First-principles data

Task: estimate the r²SCAN+D3(BJ) result for Ti2HgCl4 (space group C2/m) (remark: doubtful).
Answer: hole mass (harmonic mean over directions) 1.458 m_e

Q: What does PBEsol give for Ti2SnO6 (space group P-31m)?
A: The hole mass (harmonic mean over directions) is 1.304 m_e, the shear modulus (Hill average) is 111.5 GPa, the Young's modulus (Hill average) is 284.2 GPa, the elastic constant C11 is 383.3 GPa, the elastic constant C12 is 150.4 GPa and the elastic constant C13 is 144.0 GPa.

Task: estimate the LDA result for cubic Au3VTe4 (space group P-43m).
Answer: hole mass (harmonic mean over directions) 0.256 m_e, shear modulus (Hill average) 15.08 GPa, Young's modulus (Hill average) 38.94 GPa, elastic constant C11 52.18 GPa and elastic constant C12 20.49 GPa

Q: What does r2SCAN give for rhombohedral LiAlS2 (space group R-3m) (remark: doubtful)?
A: The hole mass (harmonic mean over directions) is 0.801 m_e.

Task: estimate the PBEsol result for BaAg2Te2 (space group P-3m1).
Answer: hole mass (harmonic mean over directions) 0.183 m_e

Task: estimate the rVV10 result for InBr2I (space group C2/m) (remark: doubtful).
Answer: hole mass (harmonic mean over directions) 1.196 m_e

Q: What does PBEsol give for Ca4BiTe2Cl (space group I4/mmm) (remark: doubtful)?
A: The hole mass (harmonic mean over directions) is 0.456 m_e.

Task: estimate the r2SCAN result for Pb2Se3S (space group Pm).
Answer: hole mass (harmonic mean over directions) 0.354 m_e and highest zone-centre vibration of the computed cell 366.2 cm⁻¹

Task: estimate the SG4 result for monoclinic Cs2LaBiSe4 (space group P2/m).
Answer: hole mass (harmonic mean over directions) 0.547 m_e

Q: What does r²SCAN+rVV10 give for tetragonal Ba3PtO4 (space group I4/mmm) (remark: doubtful)?
A: The hole mass (harmonic mean over directions) is 2.813 m_e.

Q: What does r2SCAN give for Ag3TaSe2Te2 (space group Cmm2)?
A: The hole mass (harmonic mean over directions) is 0.521 m_e.

Q: What does PBEsol give for trigonal ZrSi4C5 (space group P3m1) (remark: doubtful)?
A: The hole mass (harmonic mean over directions) is 0.530 m_e.

Q: What does HSE06+D3(BJ) give for As2OSe2 (space group C2/m)?
A: The hole mass (harmonic mean over directions) is 0.485 m_e and the highest zone-centre vibration of the computed cell is 678.2 cm⁻¹.

Task: estimate the r2SCAN result for monoclinic FrRbAg2TeSe (space group C2/m).
Answer: hole mass (harmonic mean over directions) 0.179 m_e, highest zone-centre vibration of the computed cell 157.5 cm⁻¹ and energy of mixing from FrRbAg2Te2 and FrRbAg2Se2 in the P-3m1 structure 5.972 meV/atom

Q: What does PBEsol give for AlIn3S2Se4 (space group Cm) (remark: doubtful)?
A: The hole mass (harmonic mean over directions) is 0.437 m_e.

Q: What does HSE06 give for cubic LaAlF6 (space group Fm-3m) (remark: doubtful)?
A: The hole mass (harmonic mean over directions) is 5.951 m_e.

Task: estimate the TASK result for tetragonal CsK2Au3 (space group P4/mmm).
Answer: hole mass (harmonic mean over directions) 0.241 m_e

Q: What does r2SCAN give for monoclinic Sr4PbTe3Se2 (space group Cm)?
A: The hole mass (harmonic mean over directions) is 0.293 m_e, the highest zone-centre vibration of the computed cell is 147.9 cm⁻¹ and the energy of mixing from Sr4PbSe5 and Sr4PbTe5 in the I4/m structure is 19.39 meV/atom.

Q: What does PBEsol give for tetragonal In2SeI4 (space group I4/mmm)?
A: The hole mass (harmonic mean over directions) is 0.248 m_e.

Q: What does r2SCAN give for orthorhombic Cs4Ba3SrAs2Sb2 (space group Fmm2) (remark: doubtful)?
A: The hole mass (harmonic mean over directions) is 1.657 m_e.

Q: What does PBEsol give for tetragonal Ag6TaNbS8 (space group P-4m2)?
A: The hole mass (harmonic mean over directions) is 0.711 m_e, the shear modulus (Hill average) is 14.35 GPa, the Young's modulus (Hill average) is 37.04 GPa, the elastic constant C11 is 47.52 GPa, the elastic constant C12 is 29.06 GPa and the elastic constant C13 is 11.67 GPa.

Task: estimate the PBEsol result for Ba2SnS4 (space group Ama2).
Answer: hole mass (harmonic mean over directions) 0.758 m_e, shear modulus (Hill average) 15.05 GPa, Young's modulus (Hill average) 38.94 GPa, Poisson's ratio (Hill average) 0.293 and longitudinal speed of sound in a polycrystal 3.491 km/s

Task: estimate the rVV10 result for monoclinic LuSbBr6 (space group C2).
Answer: hole mass (harmonic mean over directions) 1.512 m_e, shear modulus (Hill average) 7.03 GPa, Young's modulus (Hill average) 18.12 GPa and Poisson's ratio (Hill average) 0.290

Q: What does LDA give for GaAl2N3 (space group I-4m2) (-2% biaxial strain in the (001) plane) (remark: doubtful)?
A: The hole mass (harmonic mean over directions) is 0.631 m_e.